Within rev-vdW-DF2//r²SCAN+rVV10, CF₂ on the siloxane-terminated α-quartz SiO₂(0001) surface (coverage 0.70 per nm², intact) (remark: not checked against measurements) is found to have an adsorbate binding energy Eb (more negative = stronger binding) of -0.15 eV.